Calculated properties

When In3BP4 [P-43m] is calculated with DFT (PBE), the G_VRH is 39.55 GPa, the Hill Young's modulus EH is 100.7 GPa, the elastic stiffness constant C11 is 110.7 GPa, the elastic stiffness constant C12 is 55.81 GPa and the elastic stiffness constant C44 is 50.50 GPa.